revTPSS run on NaLiBa2H6 [Fm-3m], Cd substituting for Na, 1 in 4 (remark: doubtful) finished: net spin magnetic moment per cell = 0.326 μ_B, maximum local spin moment = 0.015 μ_B
DFT (LDA) run on Mg3ZnI8 [P-3m1] finished: CBM effective mass = 0.48 m0